Relaxed structures from a DFT study of interstitial H near the interface of SiO2 on Si(001) (model 2)

They can include metastable forms and reference structures, such as a clean host or a free molecule. Learned potentials proposed many of the starting structures, and made any amorphous part.

A periodic cell (H7O84Si167, charge -1), relaxed in r2SCAN:
258
Lattice="12.1738 0 0 0 12.1738 0 0.0833 -0.0539 29.9199" pbc="T T T"
H 12.075 8.168 0.06
Si 9.037 6.97 0.264
Si 6.993 10.755 0.556
Si 4.032 5.239 0.687
O 7.813 7.954 0.686
Si 0.906 0.409 0.824
O 8.554 5.597 0.971
H 3.49 1.227 1.129
Si 10.01 3.012 1.095
O 3.769 6.789 1.065
Si 11.135 7.764 1.121
Si 4.873 1.76 1.239
Si 12.144 4.103 1.242
O 2.012 11.424 1.156
Si 10.878 11.645 1.26
O 2.943 9.101 1.893
Si 7.273 8.858 1.965
Si 6.112 0.057 2.228
Si 1.093 2.338 2.303
Si 8.69 4.589 2.255
Si 4.689 3.759 2.385
Si 3.488 7.649 2.426
Si 9.881 1.151 2.48
Si 12.015 6.071 2.487
Si 10.961 9.667 2.481
Si 2.478 10.566 2.469
Si 6.694 4.272 3.547
Si 5.543 7.998 3.507
Si 7.896 0.665 3.644
Si 8.996 9.196 3.633
Si 4.318 11.495 3.626
Si 2.913 3.002 3.692
Si 1.754 6.678 3.724
Si 10.232 5.458 3.838
Si 0.603 10.229 3.841
Si 11.605 1.813 3.877
Si 6.089 6.129 4.9
Si 3.64 1.162 4.984
Si 7.269 2.477 5
Si 4.902 9.71 5.021
Si 8.458 11 5.028
Si 2.352 4.838 5.06
Si 9.599 7.354 5.053
Si 12.187 12.113 5.134
Si 10.936 3.655 5.166
Si 1.182 8.435 5.18
Si 4.252 5.483 6.309
Si 1.857 0.566 6.424
Si 5.449 1.827 6.359
Si 9.074 3.038 6.431
Si 7.816 6.707 6.407
Si 11.462 7.891 6.439
Si 3.067 9.095 6.408
Si 6.668 10.36 6.407
Si 10.304 11.543 6.409
Si 0.58 4.272 6.494
Si 6.055 0.006 7.746
Si 4.845 3.665 7.713
Si 3.644 7.273 7.747
Si 9.711 1.198 7.76
Si 1.219 2.403 7.777
Si 8.464 4.88 7.766
Si 12.107 6.094 7.821
Si 7.246 8.534 7.768
Si 10.903 9.731 7.787
Si 2.444 10.92 7.774
Si 7.894 0.581 9.099
Si 11.554 1.783 9.121
Si 3.036 3.047 9.117
Si 6.646 4.259 9.119
Si 1.798 6.72 9.125
Si 5.431 7.924 9.125
Si 9.075 9.116 9.127
Si 0.59 10.328 9.118
Si 4.245 11.569 9.127
Si 10.284 5.468 9.155
Si 7.26 2.392 10.436
Si 3.629 1.212 10.488
Si 10.921 3.612 10.459
Si 2.412 4.883 10.46
Si 6.07 6.115 10.471
Si 9.702 7.32 10.499
Si 1.19 8.532 10.519
Si 4.817 9.747 10.492
Si 8.494 10.945 10.482
Si 12.168 12.133 10.504
Si 5.466 1.788 11.836
Si 9.079 2.976 11.78
Si 0.573 4.265 11.794
Si 4.246 5.511 11.81
Si 7.881 6.734 11.849
Si 6.648 10.374 11.815
Si 1.825 0.57 11.873
Si 11.518 7.931 11.875
Si 3.005 9.167 11.891
Si 10.341 11.486 11.855
Si 9.675 1.141 13.14
Si 1.209 2.45 13.134
Si 4.919 3.674 13.111
Si 8.509 4.835 13.086
Si 12.105 6.069 13.166
Si 3.622 7.313 13.195
Si 7.312 8.62 13.186
Si 5.987 12.123 13.247
Si 10.96 9.723 13.333
Si 2.391 10.942 13.344
Si 11.509 1.826 14.411
Si 3.112 3.058 14.414
Si 7.853 0.511 14.53
Si 6.736 4.275 14.497
Si 10.252 5.458 14.501
Si 1.745 6.708 14.486
Si 5.489 7.986 14.494
Si 9.085 9.161 14.672
Si 0.599 10.31 14.782
Si 4.223 11.507 14.752
Si 2.524 4.9 15.73
Si 7.406 2.421 15.784
Si 10.962 3.643 15.822
Si 6.339 6.225 15.769
Si 12.127 0.147 15.913
Si 3.637 1.327 15.911
Si 9.372 7.159 15.9
Si 1.035 8.306 16.075
Si 4.822 9.579 16.127
Si 8.474 10.995 16.092
O 7.824 6.672 16.432
Si 0.838 3.733 16.921
Si 4.219 6.076 16.963
Si 1.584 1.42 17.062
Si 5.556 2.019 17.118
Si 11.498 6.821 17.055
Si 10.113 0.227 17.172
Si 9.335 2.536 17.158
Si 3.157 8.221 17.302
Si 6.739 10.056 17.514
O 5.424 3.426 17.926
O 5.931 0.945 18.271
H 1.769 1.005 18.476
O 0.603 4.259 18.473
O 8.973 3.182 18.649
Si 4.471 4.512 18.629
O 11.402 7.26 18.673
O 10.804 9.858 18.668
O 3.022 8.456 18.942
Si 5.994 11.694 19.007
O 3.114 3.728 19.071
Si 10.711 11.402 19.175
O 8.973 8.081 19.325
Si 7.418 8.574 19.314
Si 10.556 8.424 19.377
O 6.428 7.283 19.498
Si 1.72 4.337 19.632
O 4.52 11.378 19.623
O 12.153 11.835 19.805
O 5.183 5.015 19.992
H 1.919 5.713 20.076
Si 9.192 3.068 20.246
O 6.998 11.859 20.267
O 9.615 11.494 20.382
O 10.793 2.984 20.485
H 7.226 9.371 20.548
Si 5.603 6.438 20.614
Si 3.044 8.281 20.551
O 8.544 1.716 20.834
O 1.245 3.399 20.848
O 2.367 0.033 20.893
O 11.146 8.583 20.877
Si 8.353 0.124 21.009
O 4.252 7.271 21.01
Si 3.687 11.263 20.996
O 8.501 4.303 21.057
O 1.588 7.815 21.099
O 3.299 9.718 21.235
Si 0.775 12.129 21.181
Si 12.054 2.838 21.479
Si 0.104 7.83 21.748
O 0.169 1.297 21.863
O 6.576 6.006 21.853
O 11.746 6.297 21.885
O 0.593 10.923 22.22
Si 7.492 4.723 22.269
O 4.606 11.696 22.251
H 8.241 11.981 22.432
O 6.595 3.422 22.676
O 11.736 3.743 22.774
Si 11.893 5.304 23.144
O 0.102 8.594 23.195
Si 12.205 10.183 23.522
O 8.312 5.139 23.61
O 1.165 5.671 23.741
Si 4.63 0.014 23.781
O 5.025 1.575 23.758
O 10.698 10.73 23.779
Si 6.179 2.653 24.041
O 10.791 5.592 24.281
O 3.162 11.945 24.427
O 7.446 1.895 24.725
Si 9.446 4.837 24.726
O 5.714 11.401 24.673
O 9.684 3.232 24.847
O 0.967 10.518 24.814
O 8.214 10.681 24.822
O 3.283 5.166 25.004
O 5.639 6.359 24.96
O 6.355 8.882 25
Si 9.748 11.113 25.029
O 5.574 3.745 25.065
O 9.732 0.56 25.226
Si 1.701 5.348 25.214
Si 8.906 1.943 25.437
Si 6.739 10.402 25.392
Si 4.797 5.08 25.487
Si 2.378 10.988 25.462
O 1.023 3.934 25.654
Si 6.029 7.604 25.915
O 3.288 9.707 25.855
O 9.098 5.456 26.17
O 1.33 6.584 26.204
O 10.329 10.193 26.224
O 2.894 2.389 26.709
O 0.429 1.52 26.833
Si 1.359 2.872 26.833
O 7.304 7.248 26.841
O 4.79 7.895 26.908
O 2.129 11.73 26.874
O 8.718 2.201 27.021
O 6.672 10.541 27.022
O 4.758 5.145 27.104
H 3.616 2.683 27.276
Si 3.688 9.005 27.268
Si 8.22 6.035 27.379
O 11.987 8.465 27.475
Si 1.077 7.412 27.579
Si 11.117 9.85 27.578
Si 0.894 0.198 27.684
O 7.291 4.804 27.891
O 2.384 8.316 27.926
O 12.014 11.166 27.891
O 5.396 2.914 28.113
O 1.039 3.666 28.188
Si 5.741 4.503 28.197
O 5.455 0.289 28.28
O 4.388 10.049 28.303
Si 5.8 10.865 28.379
O 9.268 0.142 28.497
Si 8.841 1.706 28.538
O 9.138 6.615 28.579
O 0.892 6.27 28.731
O 9.977 9.771 28.755
Si 5.826 1.661 29.065
O 1.267 0.727 29.173
O 7.423 1.791 29.304
Si 1.25 4.778 29.319
O 9.832 2.649 29.4
O 5.417 5.139 29.635
Si 9.368 11.08 29.583
O 2.827 4.691 29.75

A periodic cell (H7O84Si167, charge -1), relaxed in r2SCAN:
258
Lattice="12.1738 0 0 0 12.1738 0 0.0833 -0.0539 29.9199" pbc="T T T"
H 12.118 8.176 0.052
Si 9.07 6.941 0.205
Si 7.028 10.74 0.534
Si 4.114 5.24 0.662
O 7.852 7.923 0.659
Si 0.94 0.399 0.807
O 8.61 5.564 0.921
H 3.533 1.225 1.106
Si 10.069 3.001 1.09
O 3.866 6.79 1.053
Si 11.166 7.747 1.09
O 2.049 11.412 1.135
Si 4.918 1.753 1.213
Si 0.033 4.09 1.213
Si 10.913 11.633 1.25
Si 7.318 8.833 1.938
O 2.992 9.09 1.878
Si 6.15 0.045 2.208
Si 8.741 4.582 2.229
Si 1.14 2.325 2.291
Si 4.743 3.75 2.366
Si 3.545 7.64 2.412
Si 2.517 10.554 2.449
Si 9.927 1.14 2.477
Si 12.061 6.059 2.46
Si 10.996 9.647 2.463
Si 6.745 4.261 3.533
Si 5.592 7.987 3.506
Si 7.935 0.649 3.633
Si 9.035 9.177 3.619
Si 4.357 11.485 3.613
Si 2.964 2.993 3.678
Si 1.802 6.664 3.703
Si 10.28 5.447 3.819
Si 0.643 10.21 3.824
Si 11.654 1.8 3.871
Si 6.135 6.112 4.899
Si 3.684 1.151 4.976
Si 7.314 2.465 4.99
Si 9.644 7.337 5.045
Si 4.943 9.701 5.016
Si 8.496 10.981 5.018
Si 2.398 4.825 5.052
Si 0.057 12.094 5.126
Si 10.979 3.643 5.157
Si 1.227 8.417 5.168
Si 4.297 5.463 6.313
Si 1.901 0.548 6.42
Si 5.495 1.814 6.354
Si 9.119 3.019 6.427
Si 7.863 6.688 6.407
Si 11.508 7.872 6.435
Si 3.109 9.077 6.406
Si 6.71 10.344 6.407
Si 10.345 11.524 6.401
Si 0.625 4.254 6.488
Si 6.103 -0.005 7.744
Si 4.889 3.641 7.723
Si 9.751 1.175 7.76
Si 1.259 2.382 7.776
Si 8.508 4.857 7.77
Si 12.15 6.072 7.822
Si 3.686 7.254 7.753
Si 7.286 8.515 7.773
Si 10.944 9.713 7.783
Si 2.488 10.903 7.778
Si 7.937 0.561 9.11
Si 11.594 1.759 9.124
Si 3.075 3.018 9.127
Si 6.697 4.23 9.132
Si 1.84 6.694 9.132
Si 5.473 7.899 9.14
Si 9.117 9.102 9.131
Si 0.627 10.313 9.121
Si 4.296 11.554 9.126
Si 10.328 5.441 9.162
Si 3.673 1.181 10.505
Si 7.311 2.365 10.463
Si 10.956 3.578 10.474
Si 2.447 4.853 10.472
Si 6.106 6.08 10.487
Si 9.738 7.298 10.497
Si 1.23 8.515 10.517
Si 4.873 9.74 10.498
Si 8.54 10.927 10.5
Si 0.029 12.114 10.519
Si 9.131 2.935 11.824
Si 0.609 4.224 11.809
Si 4.281 5.465 11.831
Si 6.702 10.351 11.845
Si 1.861 0.544 11.893
Si 5.51 1.763 11.858
Si 7.925 6.704 11.859
Si 11.553 7.913 11.87
Si 3.048 9.167 11.878
Si 10.375 11.485 11.887
Si 8.529 4.802 13.102
Si 9.736 1.12 13.233
Si 1.254 2.413 13.167
Si 4.931 3.623 13.16
Si 12.124 6.044 13.153
Si 3.675 7.316 13.16
Si 7.352 8.578 13.215
Si 10.991 9.699 13.338
Si 6.049 12.107 13.273
Si 2.426 10.917 13.37
Si 1.803 6.684 14.413
Si 11.604 1.791 14.505
Si 3.121 3.006 14.484
Si 6.759 4.245 14.518
Si 10.291 5.378 14.5
Si 5.521 7.937 14.511
Si 7.886 0.502 14.612
Si 9.13 9.138 14.697
Si 0.605 10.296 14.806
Si 4.274 11.486 14.755
Si 2.554 4.907 15.688
Si 6.347 6.173 15.814
Si 7.44 2.442 15.858
Si 11.077 3.621 15.86
Si 9.395 7.077 15.856
Si 12.162 0.111 16.048
Si 3.679 1.266 15.97
Si 1.13 8.264 16.026
Si 4.857 9.55 16.113
Si 8.498 10.958 16.168
O 7.859 6.636 16.428
Si 0.694 4.55 17.02
Si 4.218 5.991 17.017
Si 5.587 1.999 17.189
Si 9.402 2.602 17.199
Si 11.305 7.589 17.25
Si 10.112 0.228 17.291
Si 3.214 8.182 17.277
Si 1.82 0.853 17.376
Si 6.737 9.964 17.554
O 10.877 9.008 17.993
O 5.337 3.334 18.089
O 6.057 0.857 18.237
H 2.212 11.829 18.172
Si 1.474 2.967 18.462
H 11.92 5.861 18.494
O 9.139 3.392 18.647
O 11.484 6.73 18.646
Si 4.258 4.378 18.707
O 3.051 8.534 18.88
Si 6.048 11.636 19.035
O 2.908 3.539 19.051
Si 7.272 8.393 19.335
O 8.845 7.921 19.391
Si 10.159 8.88 19.444
O 6.312 7.069 19.47
Si 10.396 11.759 19.528
O 4.548 11.41 19.628
O 0.446 2.873 19.733
O 9.591 10.362 19.696
O 11.986 11.707 19.922
O 4.854 4.945 20.107
Si 8.898 3.308 20.247
O 7.079 11.8 20.286
O 7.807 2.147 20.541
Si 2.991 8.34 20.483
Si 5.41 6.365 20.637
H 6.988 9.186 20.558
O 9.647 0.429 20.695
O 11.184 8.657 20.657
O 2.308 0.076 20.769
O 1.541 7.809 20.945
Si 3.629 11.309 20.946
Si 8.075 0.638 21.05
O 10.313 3.045 20.987
O 8.246 4.61 20.974
O 4.16 7.336 20.992
Si 0.737 -0.01 21.183
Si 11.898 2.802 21.163
O 3.2 9.775 21.183
Si 0.062 7.894 21.587
O 0.145 1.367 21.785
O 11.68 6.396 21.781
O 6.298 6.021 21.958
O 0.211 3.902 22.233
O 4.518 11.746 22.219
Si 7.347 4.832 22.314
O 0.697 11.062 22.339
H 7.877 0.487 22.495
O 6.607 3.45 22.769
Si 12.024 5.311 22.909
O 0.078 8.66 23.035
Si 12.228 10.203 23.518
O 8.253 5.258 23.599
O 4.967 1.588 23.749
O 1.146 5.828 23.711
Si 4.584 0.024 23.758
O 10.718 10.746 23.776
O 10.833 5.269 23.989
Si 6.116 2.656 24.093
O 3.133 11.921 24.426
Si 9.441 4.791 24.6
O 5.702 11.402 24.602
O 9.541 3.175 24.716
O 8.204 10.646 24.749
O 7.322 1.856 24.844
O 6.322 8.884 24.941
O 0.973 10.416 24.852
O 3.234 5.231 25.011
O 5.611 6.357 24.959
Si 9.727 11.095 25.005
O 5.479 3.745 25.094
O 9.664 0.536 25.223
Si 1.646 5.415 25.172
Si 6.723 10.401 25.325
Si 8.834 1.916 25.434
Si 4.74 5.106 25.498
Si 2.379 10.952 25.47
O 0.983 3.979 25.589
Si 6.06 7.608 25.876
O 3.332 9.703 25.866
O 9.234 5.456 26.071
O 1.275 6.62 26.197
O 10.299 10.174 26.208
O 2.914 2.437 26.56
O 7.403 7.252 26.704
O 0.455 1.559 26.807
Si 1.382 2.914 26.752
O 4.878 7.915 26.938
O 2.124 11.724 26.866
O 8.786 2.232 27.018
O 6.672 10.548 26.959
O 4.723 5.166 27.117
H 3.634 2.68 27.152
Si 8.294 6.025 27.259
Si 3.743 9.002 27.275
O 12.023 8.51 27.493
Si 1.097 7.437 27.585
Si 11.12 9.875 27.556
Si 0.895 0.227 27.657
O 7.306 4.821 27.739
O 11.98 11.222 27.841
O 2.434 8.302 27.917
O 5.436 2.922 28.072
O 1.143 3.706 28.126
Si 5.775 4.515 28.142
O 5.519 0.301 28.256
O 4.42 10.067 28.306
Si 5.841 10.872 28.342
O 9.274 0.148 28.493
Si 8.882 1.72 28.53
O 9.158 6.586 28.516
O 0.934 6.287 28.735
O 9.996 9.781 28.747
Si 5.87 1.681 29.036
O 1.277 0.731 29.154
O 7.463 1.836 29.291
Si 1.318 4.789 29.291
O 9.891 2.639 29.396
O 5.502 5.125 29.606
Si 9.391 11.086 29.578
O 2.891 4.712 29.74

A periodic cell (H7O84Si167, charge -1), relaxed in r2SCAN:
258
Lattice="12.1738 0 0 0 12.1738 0 0.0833 -0.0539 29.9199" pbc="T T T"
H 12.115 8.166 0.055
Si 9.07 6.938 0.218
Si 7.036 10.742 0.552
Si 4.111 5.239 0.676
O 7.856 7.929 0.662
Si 0.943 0.405 0.825
O 8.598 5.561 0.926
H 3.535 1.226 1.108
Si 10.069 3.005 1.097
O 3.863 6.791 1.06
Si 11.165 7.745 1.101
O 2.051 11.415 1.142
Si 4.92 1.753 1.226
Si 0.03 4.09 1.229
Si 10.919 11.638 1.26
O 2.99 9.094 1.883
Si 7.322 8.833 1.95
Si 6.152 0.047 2.225
Si 8.739 4.583 2.24
Si 1.144 2.328 2.306
Si 4.743 3.752 2.378
Si 3.545 7.645 2.421
Si 9.929 1.145 2.484
Si 12.062 6.061 2.473
Si 10.999 9.65 2.468
Si 2.518 10.558 2.459
Si 6.747 4.268 3.541
Si 5.594 7.995 3.51
Si 7.939 0.657 3.643
Si 9.037 9.182 3.627
Si 4.356 11.491 3.624
Si 2.966 2.996 3.692
Si 1.804 6.669 3.715
Si 10.276 5.452 3.826
Si 0.642 10.216 3.834
Si 11.653 1.806 3.882
Si 6.132 6.12 4.901
Si 3.684 1.157 4.989
Si 7.314 2.473 4.995
Si 9.647 7.344 5.049
Si 4.944 9.707 5.022
Si 8.498 10.988 5.024
Si 2.398 4.83 5.063
Si 0.054 12.099 5.14
Si 10.972 3.65 5.165
Si 1.225 8.424 5.178
Si 4.296 5.474 6.322
Si 1.898 0.557 6.432
Si 5.495 1.824 6.36
Si 9.115 3.026 6.437
Si 7.862 6.697 6.408
Si 11.504 7.879 6.445
Si 3.108 9.087 6.413
Si 6.708 10.355 6.412
Si 10.34 11.533 6.416
Si 0.618 4.262 6.495
Si 4.886 3.652 7.726
Si 6.099 0.005 7.751
Si 9.742 1.188 7.78
Si 1.252 2.39 7.782
Si 8.503 4.867 7.776
Si 12.145 6.081 7.83
Si 3.681 7.262 7.756
Si 7.28 8.524 7.775
Si 10.939 9.719 7.792
Si 2.486 10.911 7.784
Si 7.923 0.578 9.129
Si 11.588 1.775 9.138
Si 3.074 3.031 9.12
Si 6.689 4.245 9.139
Si 1.836 6.708 9.133
Si 5.467 7.911 9.14
Si 9.108 9.113 9.137
Si 0.62 10.326 9.123
Si 4.297 11.561 9.132
Si 10.32 5.455 9.17
Si 3.668 1.194 10.502
Si 7.295 2.387 10.479
Si 10.946 3.599 10.484
Si 2.448 4.863 10.463
Si 6.098 6.095 10.491
Si 9.723 7.31 10.504
Si 1.22 8.532 10.518
Si 4.877 9.747 10.504
Si 8.526 10.938 10.505
Si 12.193 12.123 10.524
Si 9.118 2.967 11.836
Si 0.607 4.258 11.801
Si 4.269 5.479 11.83
Si 1.858 0.559 11.887
Si 5.486 1.782 11.873
Si 7.91 6.72 11.871
Si 11.54 7.942 11.865
Si 3.041 9.183 11.87
Si 6.7 10.354 11.866
Si 10.361 11.495 11.883
Si 1.249 2.44 13.136
Si 8.497 4.821 13.126
Si 12.095 6.071 13.143
Si 3.675 7.333 13.148
Si 9.707 1.134 13.22
Si 4.907 3.654 13.18
Si 7.353 8.587 13.251
Si 10.967 9.707 13.344
Si 6.034 12.119 13.272
Si 2.428 10.936 13.354
Si 1.773 6.758 14.387
Si 11.597 1.801 14.45
Si 3.082 3.027 14.498
Si 6.718 4.272 14.548
Si 10.259 5.473 14.506
Si 5.502 7.932 14.512
Si 7.869 0.513 14.609
Si 9.157 9.122 14.741
Si 0.592 10.336 14.774
Si 4.27 11.487 14.756
Si 2.541 4.987 15.66
Si 10.904 3.599 15.766
Si 6.285 6.183 15.84
Si 7.384 2.439 15.854
Si 9.33 7.068 15.947
Si 12.145 0.141 16.01
Si 3.667 1.272 15.969
Si 1.197 8.37 16.026
Si 4.889 9.557 16.115
Si 8.502 10.969 16.151
O 7.77 6.664 16.504
Si 0.635 4.346 16.843
Si 4.196 6.019 17.03
Si 11.433 7.343 17.021
Si 10.096 0.282 17.235
Si 5.561 1.973 17.209
Si 9.328 2.589 17.185
Si 1.802 0.858 17.349
Si 3.26 8.226 17.291
Si 6.766 9.944 17.536
O 12.167 5.798 17.665
O 5.297 3.307 18.108
H 2.176 11.895 18.228
O 6.028 0.843 18.278
Si 1.463 2.943 18.49
H 12.104 5.794 18.633
O 11.303 7.858 18.577
O 9.143 3.353 18.663
Si 4.25 4.389 18.695
O 3.033 8.532 18.905
O 2.861 3.6 19.035
O 10.054 10.113 19.045
Si 6.039 11.584 19.008
Si 7.243 8.391 19.36
Si 10.538 11.629 19.357
O 6.26 7.081 19.491
O 8.809 7.892 19.514
Si 10.258 8.607 19.545
O 4.552 11.336 19.626
O 0.422 3.013 19.749
O 12.103 11.682 19.843
O 4.842 4.92 20.109
Si 8.903 3.171 20.254
O 7.078 11.654 20.261
O 7.923 1.922 20.521
Si 2.965 8.328 20.505
O 9.67 -0.033 20.636
Si 5.379 6.341 20.649
H 6.948 9.182 20.579
O 2.365 0.025 20.807
O 1.46 7.893 20.931
Si 8.153 0.402 21.022
O 10.312 2.86 20.986
O 8.241 4.465 20.979
O 4.088 7.264 21.012
O 11.004 8.681 20.971
Si 3.683 11.257 20.977
Si 11.902 2.762 21.182
O 3.244 9.731 21.242
Si 0.786 12.103 21.16
O 0.222 1.33 21.731
Si 12.219 7.917 21.72
O 11.729 6.375 21.789
O 6.31 5.972 21.934
O 4.585 11.711 22.232
O 0.139 3.861 22.277
Si 7.34 4.768 22.305
O 0.663 10.993 22.302
H 7.987 0.278 22.473
O 6.592 3.394 22.754
Si 12.017 5.289 22.944
O 0.143 8.632 23.178
O 8.249 5.213 23.578
Si 12.235 10.21 23.562
O 1.153 5.793 23.719
Si 4.612 -0.001 23.774
O 4.971 1.566 23.766
O 10.719 10.737 23.786
O 10.813 5.298 24.003
Si 6.12 2.631 24.104
O 3.151 11.903 24.417
Si 9.427 4.781 24.61
O 5.72 11.391 24.636
O 9.557 3.167 24.718
O 7.339 1.843 24.84
O 8.215 10.634 24.77
O 0.971 10.492 24.878
O 3.246 5.224 25.007
O 5.622 6.345 24.963
O 6.333 8.872 24.955
Si 9.736 11.088 25.025
O 5.494 3.738 25.088
O 9.678 0.531 25.225
Si 1.661 5.405 25.191
Si 8.848 1.909 25.443
Si 6.739 10.383 25.357
Si 4.75 5.093 25.505
Si 2.396 10.973 25.496
O 0.985 3.976 25.602
Si 6.059 7.596 25.889
O 3.319 9.701 25.882
O 9.205 5.45 26.07
O 1.289 6.621 26.198
O 10.318 10.17 26.218
O 2.93 2.476 26.55
O 7.392 7.243 26.729
O 0.469 1.554 26.814
Si 1.39 2.913 26.769
O 4.864 7.903 26.932
O 2.164 11.755 26.887
O 8.797 2.23 27.021
O 6.687 10.527 26.986
O 4.73 5.154 27.12
H 3.633 2.634 27.191
Si 8.284 6.015 27.281
Si 3.741 8.996 27.29
O 12.029 8.501 27.493
Si 1.101 7.428 27.595
Si 11.135 9.872 27.572
Si 0.913 0.23 27.675
O 7.304 4.805 27.753
O 12.014 11.21 27.838
O 2.435 8.295 27.933
O 5.43 2.91 28.081
O 1.144 3.695 28.143
Si 5.77 4.502 28.158
O 5.524 0.291 28.26
O 4.429 10.056 28.314
Si 5.851 10.863 28.368
O 9.283 0.145 28.493
Si 8.89 1.717 28.538
O 9.16 6.576 28.525
O 0.929 6.274 28.733
O 10.01 9.784 28.756
Si 5.872 1.67 29.048
O 1.281 0.74 29.169
O 7.467 1.832 29.288
Si 1.316 4.781 29.309
O 9.896 2.639 29.399
O 5.496 5.123 29.613
Si 9.398 11.089 29.59
O 2.892 4.715 29.744
